Calculated properties

Within PBEsol ΔSCF on r²SCAN geometries, the phosphorus–fluorine complex (P_S–F_S) in 2H-molybdenum disulphide (2H polytype, at the measured lattice, charge 0, atom: Mo with 1 F at 2.23 Å, 4 S at 2.37 to 2.40 Å and 1 P at 2.41 Å, 2.2 Å from the defect) (remark: such values missed their lab check, which had only other elements) is found to have a ΔE_B(Mo 3d) relative to the perfect crystal of -0.05 eV. Within r²SCAN+rVV10, GeO2/Ge(001) interface with a nearby oxygen vacancy (0.6 Å into the amorphous GeO2 from interface 1, total charge 0, reaction: among the atoms of Ge-Ge + HCl, a step that breaks Ge-Ge and O-H and forms Ge-Cl, Ge-O, Ge-H and Ge-O) (remark: one path at one site in one model; a more direct path may be much lower; may include a change elsewhere in the stack; not checked against measurements) is found to have a transition-state energy relative to the isolated neutral site and gas-phase HCl of 0.84 eV. A B atom (bonded to 4 H and B; 1.8 Å above the adsorbate-free surface's top heavy atom) of intact adsorbed B2H6 on clean monoclinic HfO2(001) slab (coverage 0.95 per nm²) was studied in PBEsol ΔSCF on r²SCAN+rVV10 geometries (remark: its lab check passed, but had no case like this; the surface is metastable, as it has a lower form; at best metastable, as a reacted form is lower; a bond of the surface opens), where its E_B(B 1s) (adsorbate-free surface E_vac = 0, calibrated to one experimental line) equals 196.42 eV. Within r²SCAN on r²SCAN+rVV10 geometries, the reaction Zr-O + H2S → Zr-SH + H-O of one molecule with one Zr-O bond in amorphous ZrO2 (at one 2.13 Å bond picked as typical, with the attacked Zr bonded to 7 O, and the leaving O to 3 Zr at angles of 123° and 127° to the bond) (remark: the same calculation in r2SCAN+rVV10 missed its lab check on reaction energies; a learned potential made the glass; other bonds change too; the search is unsure in glasses with a metal; the molecule splits at another bond first; the attacked bond doesn't fully break) is found to have an overall reaction energy from the free gas molecule and guest-free glass to the product (negative if downhill) of 1.12 eV.